Computed values

With transition-state theory on r2SCAN+rVV10, we obtain for an isolated Al adatom on strained Ta(110) (in-plane εxx = εyy = −3%) (remark: not checked against measurements) a rate per path of hopping in the easiest direction (25 °C) of 1e+08 s⁻¹, a rate per path of hopping in the easiest direction (100 °C) of 8.9e+08 s⁻¹, a rate per path of hopping in the easiest direction (250 °C) of 1e+10 s⁻¹ and a rate per path of hopping in the easiest direction (400 °C) of 4e+10 s⁻¹.

With transition-state theory on RPBE with PBEsol's prefactor, we obtain for one W adatom on 0.25 ML N/Ru(0001) (remark: not checked against measurements; the added element's arrangement is assumed) a rate per path of hopping in the easiest direction (25 °C) of 1.1 s⁻¹, a rate per path of hopping in the easiest direction (100 °C) of 340 s⁻¹, a rate per path of hopping in the easiest direction (250 °C) of 240000 s⁻¹ and a rate per path of hopping in the easiest direction (400 °C) of 9e+06 s⁻¹.

With transition-state theory on RPBE with rev-vdW-DF2's prefactor, we obtain for Ag/RuAl(110) (single adatom, bare surface) (remark: the same calculation in r2SCAN+rVV10 missed its lab check on barriers) a rate per path of hopping in the easiest direction (25 °C) of 2.3e+08 s⁻¹, a rate per path of hopping in the easiest direction (100 °C) of 1.2e+09 s⁻¹, a rate per path of hopping in the easiest direction (250 °C) of 7.3e+09 s⁻¹ and a rate per path of hopping in the easiest direction (400 °C) of 2e+10 s⁻¹.

Calculations on a single H adatom on Au(100) with transition-state theory on r2SCAN+rVV10 (remark: this method missed its lab check on barriers) yield a rate per path of hopping in the easiest direction (25 °C) of 2.5e+09 s⁻¹, a rate per path of hopping in the easiest direction (100 °C) of 1.5e+10 s⁻¹, a rate per path of hopping in the easiest direction (250 °C) of 1.2e+11 s⁻¹ and a rate per path of hopping in the easiest direction (400 °C) of 3.8e+11 s⁻¹.

With transition-state theory on rev-vdW-DF2 with r2SCAN+rVV10's prefactor, we obtain for a lone gold adatom on the bare (-111) facet of monoclinic-phase HfO2 (remark: the same calculation in r2SCAN+rVV10 missed its lab check on barriers) a rate per path of hopping in the easiest direction (25 °C) of 9.2e+06 s⁻¹, a rate per path of hopping in the easiest direction (100 °C) of 1.1e+08 s⁻¹, a rate per path of hopping in the easiest direction (250 °C) of 1.8e+09 s⁻¹ and a rate per path of hopping in the easiest direction (400 °C) of 8.6e+09 s⁻¹.

Calculations on a single Si adatom on the Hf(0001) surface with transition-state theory on PBEsol (remark: the same calculation in r2SCAN+rVV10 missed its lab check on barriers) yield a rate per path of hopping in the easiest direction (25 °C) of 2.9e+09 s⁻¹, a rate per path of hopping in the easiest direction (100 °C) of 1.3e+10 s⁻¹, a rate per path of hopping in the easiest direction (250 °C) of 7e+10 s⁻¹ and a rate per path of hopping in the easiest direction (400 °C) of 1.8e+11 s⁻¹.

With transition-state theory on rev-vdW-DF2, we obtain for an isolated Hf adatom on clean β-Mo2N(001) (remark: the same calculation in r2SCAN+rVV10 missed its lab check on barriers) a rate per path of hopping in the easiest direction (25 °C) of 0.88 s⁻¹, a rate per path of hopping in the easiest direction (100 °C) of 240 s⁻¹, a rate per path of hopping in the easiest direction (250 °C) of 150000 s⁻¹ and a rate per path of hopping in the easiest direction (400 °C) of 5.1e+06 s⁻¹.

With transition-state theory on r2SCAN+rVV10 with PBEsol's prefactor, we obtain for one Au adatom on strained Ti(0001) (εxx = εyy = +3%) (remark: not checked against measurements; only a scale, as the barrier is under 3 kT) a rate per path of hopping in the easiest direction (250 °C) of 9.7e+10 s⁻¹ and a rate per path of hopping in the easiest direction (400 °C) of 1.8e+11 s⁻¹.

With transition-state theory on r2SCAN+rVV10 with rev-vdW-DF2's prefactor, we obtain for a single Ag adatom on bare RuO2(110) (remark: this method missed its lab check on barriers; the slab's magnetism may be an artefact) a rate per path of hopping in the easiest direction (25 °C) of 1.1e+11 s⁻¹.

Calculations on a single Re adatom on the W(100) surface with transition-state theory on PBEsol with r2SCAN+rVV10's prefactor (remark: the same calculation in r2SCAN+rVV10 missed its lab check on barriers) yield a rate per path of hopping in the easiest direction (25 °C) of 6.9e-30 s⁻¹, a rate per path of hopping in the easiest direction (100 °C) of 1.6e-21 s⁻¹, a rate per path of hopping in the easiest direction (250 °C) of 5.6e-12 s⁻¹ and a rate per path of hopping in the easiest direction (400 °C) of 1.1e-06 s⁻¹.

Calculations on an isolated Pt adatom on Pt(111) with 0.25 ML S with transition-state theory on RPBE with r2SCAN+rVV10's prefactor (remark: not checked against measurements; the added element's arrangement is assumed) yield a rate per path of hopping in the easiest direction (25 °C) of 1.7e+06 s⁻¹, a rate per path of hopping in the easiest direction (100 °C) of 2.8e+07 s⁻¹, a rate per path of hopping in the easiest direction (250 °C) of 6.9e+08 s⁻¹ and a rate per path of hopping in the easiest direction (400 °C) of 4e+09 s⁻¹.

With transition-state theory on RPBE with r2SCAN+rVV10's prefactor, we obtain for an isolated Co adatom on Cu(100) whose top layer contains Pd at a fraction of 1/4 (remark: not checked against measurements; the added element's arrangement is assumed) a rate per path of hopping in the easiest direction (25 °C) of 970 s⁻¹, a rate per path of hopping in the easiest direction (100 °C) of 82000 s⁻¹, a rate per path of hopping in the easiest direction (250 °C) of 1.3e+07 s⁻¹ and a rate per path of hopping in the easiest direction (400 °C) of 2.1e+08 s⁻¹.

With transition-state theory on PBEsol with r2SCAN+rVV10's prefactor, we obtain for a single Cl adatom on the Ag(100) surface (remark: the same calculation in r2SCAN+rVV10 missed its lab check on barriers; only a scale, as the barrier is under 3 kT) a rate per path of hopping in the easiest direction (400 °C) of 1e+11 s⁻¹.

Calculations on Si/MgO(100) (single adatom, bare surface) with transition-state theory on HSE06//r2SCAN+rVV10 with r2SCAN+rVV10's prefactor (remark: the same calculation in r2SCAN+rVV10 missed its lab check on barriers; assumes that the spin changes freely along the path) yield a rate per path of hopping in the easiest direction (25 °C) of 0.00080 s⁻¹, a rate per path of hopping in the easiest direction (100 °C) of 1.0 s⁻¹, a rate per path of hopping in the easiest direction (250 °C) of 3400 s⁻¹ and a rate per path of hopping in the easiest direction (400 °C) of 310000 s⁻¹.

Calculations on Sb/GaAs(110) (single adatom, bare surface) with transition-state theory on r2SCAN+rVV10 (remark: this method missed its lab check on barriers) yield a rate per path of hopping in the easiest direction (25 °C) of 190000 s⁻¹, a rate per path of hopping in the easiest direction (100 °C) of 4.8e+06 s⁻¹, a rate per path of hopping in the easiest direction (250 °C) of 2e+08 s⁻¹ and a rate per path of hopping in the easiest direction (400 °C) of 1.5e+09 s⁻¹.

With transition-state theory on RPBE with r2SCAN+rVV10's prefactor, we obtain for one Ta adatom on strained Mo(110) (εxx = εyy = +3%) (remark: not checked against measurements) a rate per path of hopping in the easiest direction (25 °C) of 870 s⁻¹, a rate per path of hopping in the easiest direction (100 °C) of 61000 s⁻¹, a rate per path of hopping in the easiest direction (250 °C) of 7.8e+06 s⁻¹ and a rate per path of hopping in the easiest direction (400 °C) of 1.1e+08 s⁻¹.

With transition-state theory on r2SCAN+rVV10 with RPBE's prefactor, we obtain for a single Cl adatom on Fe(100) (remark: this method missed its lab check on barriers; only a scale, as the barrier is under 3 kT) a rate per path of hopping in the easiest direction (25 °C) of 2.3e+11 s⁻¹, a rate per path of hopping in the easiest direction (100 °C) of 3.6e+11 s⁻¹, a rate per path of hopping in the easiest direction (250 °C) of 6.2e+11 s⁻¹ and a rate per path of hopping in the easiest direction (400 °C) of 8.3e+11 s⁻¹.

Calculations on a single Ag adatom on Co(0001) under 3% of biaxial tension with transition-state theory on RPBE (remark: not checked against measurements; only a scale, as the barrier is under 3 kT) yield a rate per path of hopping in the easiest direction (25 °C) of 2e+11 s⁻¹, a rate per path of hopping in the easiest direction (100 °C) of 2.7e+11 s⁻¹, a rate per path of hopping in the easiest direction (250 °C) of 3.9e+11 s⁻¹ and a rate per path of hopping in the easiest direction (400 °C) of 4.8e+11 s⁻¹.

Calculations on a single Pt adatom on Si(111), with one H on each top Si atom with transition-state theory on HSE06//r2SCAN+rVV10 with r2SCAN+rVV10's prefactor (remark: the same calculation in r2SCAN+rVV10 missed its lab check on barriers; it lies within the top layers, so is no ordinary adatom; the saddle lies beneath the surface) yield a rate per path of hopping in the easiest direction (25 °C) of 6300 s⁻¹, a rate per path of hopping in the easiest direction (100 °C) of 350000 s⁻¹, a rate per path of hopping in the easiest direction (250 °C) of 3.4e+07 s⁻¹ and a rate per path of hopping in the easiest direction (400 °C) of 4.4e+08 s⁻¹.